We ran PBE0-D3(BJ)//ωB97X-D3(BJ) on the gas-phase silylation Hf(N(CH3)2)4 + SiH2Cl2 → Hf(N(CH3)2)3(SiHCl2) + HN(CH3)2 (remark: not checked against measurements; part of the path wasn't followed, so the barrier may be higher) and found that its transition-state enthalpy at 298 K (relative to the separated reactants, singlet path, step 1 of 2) is 46.6 kJ/mol. When NiCl2 + SiH2Cl2 → NiHCl + SiHCl3 (gas-phase ligand exchange) is calculated with CCSD(T)//ωB97X-D3(BJ) (ωB97X-V for some structures) (remark: not checked against measurements; its basis overbinds saddles with such heavy atoms, so the barrier is probably too low), the transition-state enthalpy at 298 K (relative to the separated reactants, triplet path, step 1 of 2) is 17.6 kJ/mol. We ran PBE0-D3(BJ)//ωB97X-D3(BJ) on the gas-phase ligand exchange Ta((CH3)3CN)(N(CH3)2)3 + BH3 → TaH((CH3)3CN)(N(CH3)2)2 + BH2N(CH3)2 (remark: not checked against measurements) and found that its transition-state enthalpy at 298 K (relative to the separated reactants, singlet path, step 2 of 2) is -87.6 kJ/mol. We ran ωB97M-V//ωB97X-D3(BJ) on the gas-phase ligand exchange TaI5 + Al(N(CH3)2)3 → Ta(N(CH3)2)I4 + Al(N(CH3)2)2I (remark: not checked against measurements; one step's saddle wasn't found in DFT) and found that its transition-state enthalpy at 298 K (relative to the separated reactants, singlet path, step 2 of 2) is -85.6 kJ/mol. When the gas-phase protolysis PtF6 + (CH3)2NNH2 → Pt(CH3N(CH3)NH)F5 + HF is calculated with r2SCAN-D4//ωB97X-D3(BJ) (remark: the same calculation in ωB97M-V missed its lab check on activation energies; one step's saddle wasn't found in DFT; strong spin-orbit coupling is left out), the transition-state enthalpy at 298 K (relative to the separated reactants, singlet path, step 2 of 2) is -304.5 kJ/mol. We ran PBE0-D3(BJ)//ωB97X-D3(BJ) on the gas-phase oxidative addition Mo(CH2CHCHCH2)2 + SiH4 → MoH(CH2CHCHCH2)2(SiH3) (remark: the same calculation in ωB97M-V missed its lab check on activation energies; a lower saddle may exist; part of the path wasn't followed, so the barrier may be higher) and found that its transition-state enthalpy at 298 K (relative to the separated reactants, triplet path) is -18.2 kJ/mol. We ran r2SCAN-D4//ωB97X-D3(BJ) on the gas-phase ligand exchange Ir(Me-amd)(CO)2 + Si2H6 → IrH(CO)2 + CH3NC(CH3)N(CH3)SiH2SiH3 (Me-amd: N,N'-dimethylacetamidinate) (remark: not checked against measurements) and found that its transition-state enthalpy at 298 K (relative to the separated reactants, singlet path, step 1 of 2) is 31.2 kJ/mol. When the gas-phase protolysis Ru(C2H5)Cp(CO)2 + H2O2 → Ru(OOH)Cp(CO)2 + C2H6 is calculated with r2SCAN-D4//ωB97X-D3(BJ) (remark: the same calculation in ωB97M-V missed its lab check on activation energies), the transition-state enthalpy at 298 K (relative to the separated reactants, singlet path, step 2 of 2) is 55.6 kJ/mol.